{"compound": "PdNiSi₂", "space_group": "P2₁", "system": "(100) face, 9.0 Å film", "method": "DFT-PBEsol", "mean distance to the nearest neighbour [Å]": 2.351, "distance between the film's outermost nuclei [Å]": 8.072, "shortest distance between two atoms [Å]": 2.308}
{"compound": "alumotantite (AlTaO₄)", "system": "(010) face, 11.4 Å film", "method": "DFT-PBE", "mean distance to the nearest neighbour [Å]": 1.846, "distance between the film's outermost nuclei [Å]": 10.15, "shortest distance between two atoms [Å]": 1.780}
{"compound": "In₃Se₂S", "space_group": "Cm", "system": "nanosheet, 1 layer", "method": "PBE+D3(BJ)", "mean distance to the nearest neighbour [Å]": 2.600, "height between the outermost atoms [Å]": 5.484, "lattice constant a [Å]": 3.979, "lattice constant b [Å]": 20.62}
{"compound": "ordered Ge₀.₅Si₀.₅O₂", "space_group": "P2₁", "system": "(001) face, 14.1 Å film", "method": "DFT-PBEsol", "mean distance to the nearest neighbour [Å]": 1.646, "distance between the film's outermost nuclei [Å]": 13.68, "shortest distance between two atoms [Å]": 1.619}
{"compound": "RuAl₂Co", "space_group": "Fm3̄m", "system": "(110) face, 6.2 Å film", "method": "DFT-PBEsol", "mean distance to the nearest neighbour [Å]": 2.486, "distance between the film's outermost nuclei [Å]": 4.160, "shortest distance between two atoms [Å]": 2.450}
{"compound": "Th2Cu", "system": "(101) film, about 9 Å thick, with Zn for the outermost Cu", "method": "DFT-PBEsol", "mean distance to the nearest neighbour [Å]": 2.946, "height between the outermost atoms [Å]": 7.080, "distance from a replaced site to the nearest atom of the rest of the film [Å]": 3.009}
{"compound": "Ag2Cd", "space_group": "Immm", "system": "(001) surface, 4.5 Å film", "method": "DFT-PBE", "mean distance to the nearest neighbour [Å]": 2.927, "distance between the film's outermost nuclei [Å]": 2.914, "shortest distance between two atoms [Å]": 2.914}
{"compound": "C11b NbSi₂", "space_group": "I4/mmm", "system": "(100) face, 4.9 Å film", "method": "DFT-PBE", "mean distance to the nearest neighbour [Å]": 2.579, "distance between the film's outermost nuclei [Å]": 3.020, "shortest distance between two atoms [Å]": 2.559}
{"compound": "PdNiGe₂", "space_group": "Pmm2", "system": "(110) face, 4.8 Å film", "method": "DFT-PBE", "mean distance to the nearest neighbour [Å]": 2.447, "distance between the film's outermost nuclei [Å]": 2.693, "shortest distance between two atoms [Å]": 2.365}
{"compound": "ordered Hf₀.₅Zr₀.₅", "system": "film, in (112̄0) orientation,, about 8 Å thick, with Ga for the outermost Hf", "method": "DFT-PBEsol", "mean distance to the nearest neighbour [Å]": 2.933, "height between the outermost atoms [Å]": 5.993, "distance from a replaced site to the nearest atom of the rest of the film [Å]": 2.847}
{"compound": "ordered Al₀.₅Ga₀.₅P₀.₅As₀.₅", "space_group": "Pmc2₁", "system": "(010) face, 13.6 Å film", "method": "DFT-PBEsol", "mean distance to the nearest neighbour [Å]": 2.376, "distance between the film's outermost nuclei [Å]": 11.81, "shortest distance between two atoms [Å]": 2.350}
{"compound": "RuNbO₄", "space_group": "Cmmm", "system": "(010) face, 9.9 Å film", "method": "DFT-PBEsol", "mean distance to the nearest neighbour [Å]": 1.956, "distance between the film's outermost nuclei [Å]": 9.028, "shortest distance between two atoms [Å]": 1.913}
{"compound": "1T-TaS₂", "system": "nanosheet, 2 layers", "method": "r2SCAN+D3(BJ)", "mean distance to the nearest neighbour [Å]": 2.465, "height between the outermost atoms [Å]": 8.977, "mean spacing of the layers [Å]": 5.942}
{"compound": "Cu₂O", "space_group": "Pn3̄m", "system": "(111) face, 5.0 Å film", "method": "DFT-PBE", "mean distance to the nearest neighbour [Å]": 1.859, "distance between the film's outermost nuclei [Å]": 4.044, "shortest distance between two atoms [Å]": 1.837}
{"compound": "SnS", "space_group": "Pnma", "system": "(010) face, 4.0 Å film", "method": "DFT-PBEsol", "mean distance to the nearest neighbour [Å]": 2.551, "distance between the film's outermost nuclei [Å]": 1.947, "shortest distance between two atoms [Å]": 2.551}
{"compound": "MgZn₂Te₃", "space_group": "P3m1", "system": "(112̄0) face, 6.5 Å film", "method": "DFT-PBEsol", "mean distance to the nearest neighbour [Å]": 2.618, "distance between the film's outermost nuclei [Å]": 4.952, "shortest distance between two atoms [Å]": 2.572}